Computed values

| Crystal | Space group | Case | Method | Remark | Formation energy per atom [eV/atom] | expt. |
|---|---|---|---|---|---|---|
| Ba2Sr2AgAuO4F2 | Cm | 2 + 2 superlattice | rev-vdW-DF2 | doubtful: it includes the strain energy of another functional's geometry | -2.48 | - |
| Fe1 Pt1 Ru1 | I4mm | - | PET-OMat-S (machine-learned potential) | not the ground state | 0.00 | - |
| H1 In1 Sn1 Sr1 | P3m1 | - | r2SCAN | - | -0.49 | - |
| Cu1 Zr1 | Cmmm | - | PBEsol | - | -0.13 | - |
| Ni3Sb | P63/mmc | - | r2SCAN | - | -0.10 | Ni3Sb (δ, Pmmn): formation enthalpy -75.3 kJ/mol |
| Co1 Fe6 Mn1 Ni2 Pd2 | Pm | 1/1 SL | PBEsol | doubtful | 0.04 | - |
| Co4 Lu1 Nb1 | F4̄3m | - | MACE-MPA-0 (machine-learned potential) | - | -0.17 | - |
| Al1 Ga1 Ge4 Ni4 Si2 | P1 | 2/2 SL | PET-OMat-S (machine-learned potential) | - | -0.30 | - |